DFT results

The reaction AsH3(g) → AsH2* + H* (dissociative adsorption; AsH2 goes to the Al atom and H to the As atom) at two bonded surface atoms (bare Al and bare As) on AlAs(110) clean surface (1.36 nm² supercell) was studied in r2SCAN+rVV10, where its Bader charge of the reacting Al atom at the transition state equals 2.07 e and its Bader charge of the reacting H atom at the transition state equals -0.30 e.
the gas-phase dissociative ionization e⁻ + CoMe → Co + CH3⁺ + 2 e⁻ was studied in ωB97M-V//ωB97X-D3(BJ) (remark: not checked against measurements; the double hybrid and the other functionals disagree), where its 0 K thermochemical limit for the reaction equals 12.34 eV.
Within r2SCAN+rVV10, one Na atom on suspended single-layer 1H-WSe2 with a vacancy cluster of one W plus its six nearest-neighbour Se atoms (adsorption site, 74-atom periodic sheet) is found to have an ε_HOMO relative to E_vac on the atom's side of -5.12 eV and an E_LUMO vs. vacuum level on the side with the atom of -4.93 eV.
Within HISS, H_i point defect near the interface of a-SiO2 on a-InGaZnO4 (5.3 Å from interface 1 in a-InGaZnO4, bonded to 1 O for q = +1 and to 1 Ga for q = -1) (remark: one site in one model; shallow levels aren't counted) is found to have a stable defect charge from VBM to CBM of amorphous InGaZnO4 of 1 e.
Within ωB97M-V/SMD//B3LYP-D4, the rupture of the Ti–N linkage of Ti(OH)3-NHTi(OH)3, a molecular model of the oxidised titanium nitride surface, by the F⁻ anion in aqueous medium (3 added explicit waters, c(etchant) = 1 mol/L, via initial addition of the new group to the metal) (remark: this method missed its lab check; includes the metal's uptake of water; the metal may hold too few waters; forms with a further bridge, which can be much lower, were left out) is found to have a ΔG of the reactant complex vs. separated reactants (25 °C) of -11.3 kJ mol⁻¹, a Gibbs energy of activation Δ‡G for TS1 measured from the isolated reactants (formation of the Ti-F bond, 25 °C) of -9.1 kJ mol⁻¹, a Gibbs energy with respect to the infinitely separated reactants of the intermediate with the bond intact and a new group other than water coordinated to the metal at 25 °C of -41.8 kJ mol⁻¹, a free energy of the second transition state (Ti–N bond breaking) relative to the isolated reactants at 25 °C of -22.1 kJ mol⁻¹ and a Gibbs energy ΔG of the post-reactive complex relative to the reactants at infinite separation (25 °C) of -74.6 kJ mol⁻¹.
a single ruthenium atom adsorbed on the aluminum-terminated (100) face of RuAl in the CsCl structure (ideal surface with the energetically preferred termination) was studied in DFT (r2SCAN) (remark: this method missed its lab check on pure metals' adatoms; uses lower magnetic states in which it wasn't relaxed), where its migration energy equals 1.39 eV and its total activation energy of diffusion (E_form + E_mig), stoichiometric crystal at 300 °C equals 3.23 eV.
An H atom (neighbours Zn at 1.76 Å (which has 3 O), Zn at 1.78 Å (4 O); nearest O at 2.26 and 2.35 Å) with the most spin in its sphere at interstitial H (charge 0; as H on metal; nearest metals Zn at 1.8 Å, Zn at 1.8 Å, In at 2.7 Å, Ga at 2.9 Å and In at 3.1 Å) in a-InGaZnO4 at a low density of 4.75 g/cm³ was studied in LAK on r2SCAN geometries (remark: a learned potential made the glass; the structure isn't a minimum in HSE06; this form is never the stable one in HSE06), where its isotropic hyperfine constant A_iso of ¹H equals 719 MHz, its smallest-magnitude principal value of the ¹H hyperfine tensor equals 715 MHz, its A_mid(¹H) (hyperfine principal value of intermediate magnitude) equals 719 MHz and its strongest principal hyperfine coupling to the hydrogen-1 nucleus equals 723 MHz.
Within transition-state theory on optB88-vdW//r2SCAN+rVV10, the reaction MoCl5 → MoCl4* + Cl* at a full inhibitor layer of pyrrole (bound by pyrrole + OH* → C4H4N* + H2O; 2.7 per nm²) on amorphous Al2O3 with 7.2 OH per nm² (1.11 nm² cell, gas at 10 Pa) (remark: not checked against measurements; one patch of a glass that a learned potential made; the slab has a lower form; with estimated vibrations) is found to have a log k (base 10, k in s⁻¹) for the surface reaction from the adsorbed state at 400 °C of 5.4.
the gas-phase reaction GaEt3 + HF → GaEt2F + C2H6 was studied in ωB97M(2)//PBE0-D3(BJ) (remark: not checked against measurements; the barrier from the reactants' complex may be much higher), where its apparent enthalpy barrier of the single step at 298 K, relative to infinitely separated reactants equals 13.7 kJ mol⁻¹.
Within transition-state theory on r2SCAN+rVV10, the reaction HfCl4 → HfCl4* (between the inhibitors) at a full inhibitor layer of pivalic acid (bound by tBuCOOH → C5H9O2* + ½ H2; 3.8 per nm²), less one molecule per cell, on bare (0001) face of ruthenium (in-plane cell area 1.57 nm², pressure of the gas 10 Pa) (remark: not checked against measurements; from a constrained structure, not a true saddle; other bonds change too; the inhibitors move aside, over an unknown barrier; the top may be a constrained point on the way into the layer; with estimated vibrations) is found to have a log10 of the site-normalised net rate (s⁻¹) at 150 °C, parallel reactions not considered of -0.5, a log10 of the site-normalised net rate (s⁻¹) at 250 °C, parallel reactions not considered of -0.3 and a log10 of the site-normalised net rate (s⁻¹) at 350 °C, parallel reactions not considered of -0.2.
the gas-phase reaction Si(NMe2)4 + HF → SiF(NMe2)3 + HNMe2 was studied in CCSD(T)//PBE0-D3(BJ) (remark: not checked against measurements), where its reaction enthalpy at 298 K equals -89.3 kJ mol⁻¹.
the dissociative attachment process e + HfCl2Br2 → Br⁻ + HfCl2Br in the gas phase was studied in ωB97M-V//ωB97X-D3(BJ) (remark: not checked against measurements), where its 0 K thermochemical limit for the reaction equals 1.21 eV.